ZnGaAsS (space group R3m) / derived from AMSET without the carriers' screening of phonons (r2SCAN's bands fitted to HSE06's, with spin-orbit coupling), and from the phonons' Boltzmann equation (r2SCAN+rVV10) / peak figure of merit with holes at 600 K for the lattice scaled from 300 K: 0.066